Calculated properties

Sr2Ca2Mg (I4/mmm), (110) surface, 11.7 Å film by optB88-vdW → D(E) averaged from about 0.2 eV below to about 0.2 eV above EF 1.055 states/eV per atom
SrLaAu3 (Cmcm) by DFT-PBEsol → average volume per atom 25.8 A^3/atom
Hf3S4Te2 (C2/m), niobium substitutional on hafnium (5-fold site), 1 out of 9 by rVV10 → substitution energy 2.03 eV
Ta2WS5Se (Cm), phosphorus substitutional on sulfur (site 3 of 3), 1 out of 20 by optB88-vdW → D(E) averaged from about 0.4 eV below to about 0.4 eV above EF 0.554 states/eV per atom
(100) Cu2InSn surface (Pmmn), 8.2 Å thick layer by HISS+SOC → E_vac − EF 4.52 eV
BaSr2Te2S (C2/c) by HSE12s (remark: doubtful) → average electron effective mass 0.39 m_e
YInAl2N4 (I-4), neutral Al vacancy (site 1 of 2), 40-atom cell, from the pure elements by MACE-MPA-0 (machine-learned potential) → E_form 7.33 eV
(101) Y5PtAu4 surface (P4/mmm), 10.4 Å thick layer by DFT (LDA) → D(E) averaged from about 0.2 eV below to about 0.2 eV above EF 0.736 states/eV per atom
Tl2CrFeF6 (I4/mmm), zinc substitutional on thallium, 1 out of 6 by vdW-DF-C09 → total spin magnetic moment of the cell 23 μB, largest atomic spin magnetic moment 3.639 μB
Rb2HgGeSe4 (I-42m) by DFT-PBEsol → average volume per atom 28.9 A^3/atom
NiAuSn3 (P21/c), (100) surface, 13.1 Å film by DFT-r2SCAN → calculated energy gap 0.00 eV
CaFeOSe (Pnma), neutral iron vacancy, 32-atom simulation cell by DFT-r2SCAN → total spin magnetic moment of the cell 4 μB, largest atomic spin magnetic moment 3.592 μB
HfTi4NbN6 (P4mm), neutral niobium-on-titanium antisite defect (site 1 of 4), relative to the pure elements, supercell of 48 atoms by DFT-r2SCAN → E_form 1.41 eV
Ir4Rh (C2/m), Pt substituting for Rh, 1 in 6 by DFT-HSE06 → D(E) averaged from about 0.4 eV below to about 0.4 eV above EF 0.774 states/eV per atom
disodium disulfate (Na2S2O7) (P-1), neutral oxygen vacancy (site 2 of 7), relative to the pure elements, supercell of 44 atoms by BLYP (remark: doubtful: it includes the strain energy of another functional's geometry) → E_form 2.00 eV
(100) Rh2ZnIn2 surface (P4/mbm), 6.5 Å thick layer by vdW-DF2 → D(E) averaged from about 0.2 eV below to about 0.2 eV above EF 0.847 states/eV per atom
LaHfNO2 (I2_12_12_1), neutral hafnium vacancy, relative to the pure elements, supercell of 30 atoms by DFT-PBEsol (remark: doubtful: the cell isn't fully relaxed) → E_form 12.62 eV
Pd13Cu3 (Amm2), neutral C interstitial, 32-atom cell by DFT-r2SCAN → D(E) averaged from about 0.4 eV below to about 0.4 eV above EF 1.107 states/eV per atom
GaAl3Sb2As2 (Amm2) by DFT-PBEsol → vL (polycrystal) 4.929 km/s, aggregate shear-wave velocity VS 2.787 km/s, Debye temperature ΘD from the average sound velocity 312.3 K
MgMnF4 (C2/c), (001) surface, 3.6 Å film by DFT-PBEsol → total magnetic moment per atom 0.83 μ_B/atom
TiCu2Al (P6_3/mmc) by DFT-r2SCAN → D(E) averaged from about 0.4 eV below to about 0.4 eV above EF 0.430 states/eV per atom
(100) Sc2Pd2Sn surface (P4/mbm), 11.2 Å thick layer by MS1 → E_vac − EF 3.33 eV
ScPd3Au3 (R-3), (10-11) surface, 11.8 Å film by DFT (LDA) → calculated energy gap 0.00 eV
chalcopyrite cadmium germanium diphosphide, tantalum substitutional on germanium, 1 out of 8 by DFT (LDA) (remark: doubtful: it includes the strain energy of another functional's geometry) → substitution energy 0.75 eV
Na3MoO3F3 (R3), neutral sodium vacancy (site 2 of 3), 30-atom simulation cell by DFT-r2SCAN → total spin magnetic moment of the cell 1 μB, largest atomic spin magnetic moment 0.170 μB
Sr2HfPbO6 (P2_1/c) by DFT-HSE06 → E_f -2.58 eV atom⁻¹
Ti6CN5 (P-3m1), phosphorus substitutional on nitrogen (site 3 of 3), 1 out of 20 by DFT-PBEsol → D(E) averaged from about 0.4 eV below to about 0.4 eV above EF 0.371 states/eV per atom
Ca2BN (C2/m), neutral interstitial calcium, relative to the pure elements, supercell of 24 atoms by PET-OMAD-S (machine-learned potential) → E_form 2.88 eV
WMo2S3Se3 (P3m1), vanadium substitutional on molybdenum (next to 3 S and 3 Se), 1 out of 8 by r2SCAN+D3(BJ) → substitution energy -0.04 eV
(010) CrGa2Sb2 surface (Ibam), 5.8 Å thick layer by DFT-PBEsol → D(E) averaged from about 0.2 eV below to about 0.2 eV above EF 0.199 states/eV per atom, largest atomic spin magnetic moment 1.970 μB
TaMo2 (P4/mmm), neutral Mo vacancy (next to 8 Mo), 24-atom cell by DFT-r2SCAN → D(E) averaged from about 0.4 eV below to about 0.4 eV above EF 0.694 states/eV per atom
CaSb2F12 (C2) by HSEsol → calculated energy gap 7.21 eV